Within r2SCAN and HSE06, monoclinic CuO9S3 (space group Cc, No. 9) (remark: signs depend on the cell's orientation) is found to have a piezoelectric stress coefficient (e31) of 0.05 C/m², a piezoelectric stress coefficient (e32) of 0.03 C/m², a piezoelectric stress coefficient (e33) of -0.03 C/m² and a piezoelectric stress coefficient (e35) of -0.10 C/m².

cubic ordered In0.875Al0.125As (space group F-43m, No. 216) was studied in r2SCAN+rVV10 and r2SCAN (remark: signs depend on the cell's orientation), where its piezoelectric stress coefficient (e14) equals 0.07 C/m².